Computed values

Ca2MgO3(11-20) surface in No. 164, 8.1 Å thin film
functional: DFT-LDA
electron affinity (EA): 1.32 eV

Ca4InSb(101) surface in No. 123, 12.9 Å thin film
functional: DFT (PBEsol)
calculated minimum vertical band gap: 0.412 eV

TiZn6 in No. 166, neutral antisite Ti on the Zn sublattice (next to 3 Ti and 8 Zn), in the zinc-rich limit, using a cell of 28 atoms
functional: MS0
remark: doubtful: it includes the strain energy of another functional's geometry
ΔE_f: 1.78 eV

NbO4V in No. 15
functional: DFT (r2SCAN)
largest local spin magnetic moment μ_spin: 1.538 Bohr magnetons

Au4HfSc(110) surface in No. 123, 5.0 Å thin film
functional: DFT (r2SCAN)
specific surface energy: 1.22 J m⁻²

AuPt5Zn2 in No. 55, neutral antisite Zn on the Pt sublattice (site 3 of 3), periodic cell with 32 atoms
functional: DFT (PBEsol)
DOS within ~0.4 eV of E_F: 0.680 states/eV per atom

PtPdZn4 in C2/m, (110) surface, 13.4 Å film
functional: DFT (PBEsol)
work function φ: 4.34 eV

Fe4Ir, (110)-oriented film, approximately 9 Å thick, {310} in cubic notation, with ruthenium replacing the outermost iron
functional: DFT (r2SCAN)
magnetization M: 2.23 μ_B/atom